Compound & Space group & System & Method & Remark & Result \\
\hline
ScTlSe$_2$ & R-3m & - & DFT (PBEsol) & - & stiffness matrix element C33 92.33 GPa; stiffness matrix element C44 33.48 GPa; Poisson's ratio (Hill) 0.257; longitudinal wave speed c$_L$ in a polycrystal 3.613 km/s; transverse elastic wave velocity in the polycrystal 2.067 km/s; elastic-constant Debye temperature T$_D$ 233.8 K \\
magnesium boronitride & P6$_3$/mmc & - & DFT (PBEsol) & - & stiffness matrix element C33 229.3 GPa; stiffness matrix element C44 25.70 GPa; Poisson's ratio (Hill) 0.344; longitudinal wave speed c$_L$ in a polycrystal 8.016 km/s; transverse elastic wave velocity in the polycrystal 3.909 km/s; elastic-constant Debye temperature T$_D$ 565.1 K \\
CaGa$_2$Bi$_2$ & P6$_3$/mmc & - & r2SCAN meta-GGA & - & stiffness matrix element C33 68.81 GPa; stiffness matrix element C44 25.40 GPa; Poisson's ratio (Hill) 0.243; longitudinal wave speed c$_L$ in a polycrystal 3.389 km/s; transverse elastic wave velocity in the polycrystal 1.974 km/s; elastic-constant Debye temperature T$_D$ 209.8 K \\
Mo$_3$Au$_2$ & I4/mmm & - & HSE06 hybrid DFT & - & stiffness matrix element C33 285.4 GPa; stiffness matrix element C44 100.2 GPa; Poisson's ratio (Hill) 0.323 \\
Ba$_2$Lu$_2$O$_5$ & P4/mmm & at a pressure of 20 GPa & DFT (PBEsol) & - & stiffness matrix element C33 178.4 GPa; stiffness matrix element C44 41.53 GPa; Poisson's ratio (Hill) 0.363; longitudinal wave speed c$_L$ in a polycrystal 5.253 km/s; transverse elastic wave velocity in the polycrystal 2.438 km/s; elastic-constant Debye temperature T$_D$ 335.3 K \\
Ba$_2$CoLiN & P4/mmm & - & HSE06 hybrid DFT & - & stiffness matrix element C33 221.0 GPa; stiffness matrix element C44 17.65 GPa; Poisson's ratio (Hill) 0.265; longitudinal wave speed c$_L$ in a polycrystal 4.151 km/s; transverse elastic wave velocity in the polycrystal 2.347 km/s; elastic-constant Debye temperature T$_D$ 269.5 K \\
Ta2WMo5 & I4/mmm & - & r2SCAN meta-GGA & - & stiffness matrix element C33 466.6 GPa; stiffness matrix element C44 99.24 GPa; Poisson's ratio (Hill) 0.305; longitudinal wave speed c$_L$ in a polycrystal 5.651 km/s; transverse elastic wave velocity in the polycrystal 2.995 km/s; elastic-constant Debye temperature T$_D$ 394.1 K \\
NbIr2 & P6/mmm & - & HSE06 hybrid DFT & doubtful & stiffness matrix element C33 472.2 GPa \\